Computed values

free pair of neutral silicon and zirconium atoms, lowest electronic state found by scalar-relativistic r2SCAN => highest occupied orbital energy (1.8 Å apart) -4.11 eV, highest occupied orbital energy (2 Å apart) -4.20 eV, highest occupied orbital energy (2.2 Å apart) -4.35 eV
free pair of neutral boron and cesium atoms, lowest electronic state found by scalar-relativistic r2SCAN => highest occupied orbital energy (0.6 Å apart) -2.43 eV, highest occupied orbital energy (0.7 Å apart) -2.51 eV, highest occupied orbital energy (0.8 Å apart) -3.11 eV, highest occupied orbital energy (0.9 Å apart) -3.02 eV, highest occupied orbital energy (1 Å apart) -3.45 eV, highest occupied orbital energy (1.1 Å apart) -3.58 eV
free pair of neutral phosphorus and rhenium atoms, lowest electronic state found by scalar-relativistic r2SCAN => highest occupied orbital energy (0.25 Å apart) -4.51 eV, highest occupied orbital energy (0.3 Å apart) -3.32 eV, highest occupied orbital energy (0.35 Å apart) -4.04 eV, highest occupied orbital energy (0.4 Å apart) -3.56 eV, highest occupied orbital energy (0.45 Å apart) -4.88 eV, highest occupied orbital energy (0.5 Å apart) -4.70 eV
free pair of neutral beryllium and nickel atoms, lowest electronic state found by scalar-relativistic r2SCAN => highest occupied orbital energy (1.4 Å apart) -4.09 eV, highest occupied orbital energy (1.5 Å apart) -3.85 eV, highest occupied orbital energy (1.6 Å apart) -3.66 eV
free pair of neutral technetium and palladium atoms, lowest electronic state found by scalar-relativistic r2SCAN => highest occupied orbital energy (2.2 Å apart) -4.73 eV
free pair of neutral manganese and palladium atoms, lowest electronic state found by scalar-relativistic r2SCAN => highest occupied orbital energy (0.6 Å apart) -3.51 eV, highest occupied orbital energy (0.7 Å apart) -4.18 eV, highest occupied orbital energy (0.8 Å apart) -4.29 eV, highest occupied orbital energy (0.9 Å apart) -4.39 eV, highest occupied orbital energy (1 Å apart) -3.49 eV, highest occupied orbital energy (1.1 Å apart) -3.52 eV
an isolated pair of neutral Co and Os atoms, lowest electronic state found by scalar-relativistic r2SCAN => highest occupied orbital energy (0.35 Å apart) -6.01 eV, highest occupied orbital energy (0.4 Å apart) -4.40 eV, highest occupied orbital energy (0.45 Å apart) -4.90 eV, highest occupied orbital energy (0.5 Å apart) -4.73 eV, highest occupied orbital energy (0.6 Å apart) -4.47 eV, highest occupied orbital energy (0.7 Å apart) -4.99 eV
free pair of neutral chlorine and yttrium atoms, lowest electronic state found by scalar-relativistic r2SCAN => highest occupied orbital energy (1.8 Å apart) -3.68 eV, highest occupied orbital energy (2 Å apart) -3.86 eV, highest occupied orbital energy (2.2 Å apart) -4.06 eV
an isolated pair of neutral Mo and Os atoms, lowest electronic state found by scalar-relativistic r2SCAN => highest occupied orbital energy (0.35 Å apart) -2.78 eV, highest occupied orbital energy (0.4 Å apart) -3.02 eV, highest occupied orbital energy (0.45 Å apart) -3.22 eV, highest occupied orbital energy (0.5 Å apart) -3.39 eV, highest occupied orbital energy (0.6 Å apart) -2.38 eV, highest occupied orbital energy (0.7 Å apart) -3.79 eV
free pair of neutral manganese and silver atoms, lowest electronic state found by scalar-relativistic r2SCAN => highest occupied orbital energy (0.6 Å apart) -4.24 eV, highest occupied orbital energy (0.7 Å apart) -4.12 eV, highest occupied orbital energy (0.8 Å apart) -4.28 eV, highest occupied orbital energy (0.9 Å apart) -4.38 eV, highest occupied orbital energy (1 Å apart) -4.36 eV, highest occupied orbital energy (1.1 Å apart) -4.23 eV
an isolated pair of neutral Ca and Kr atoms, lowest electronic state found by scalar-relativistic r2SCAN => highest occupied orbital energy (2 Å apart) -3.14 eV, highest occupied orbital energy (2.2 Å apart) -3.17 eV, highest occupied orbital energy (2.4 Å apart) -3.21 eV, highest occupied orbital energy (2.6 Å apart) -3.26 eV, highest occupied orbital energy (2.8 Å apart) -3.33 eV, highest occupied orbital energy (3 Å apart) -3.41 eV
free pair of neutral thallium and lead atoms, lowest electronic state found by scalar-relativistic r2SCAN => highest occupied orbital energy (1.6 Å apart) -4.92 eV, highest occupied orbital energy (1.8 Å apart) -4.62 eV, highest occupied orbital energy (2 Å apart) -4.38 eV, highest occupied orbital energy (2.2 Å apart) -4.17 eV, highest occupied orbital energy (2.4 Å apart) -4.38 eV, highest occupied orbital energy (2.6 Å apart) -4.53 eV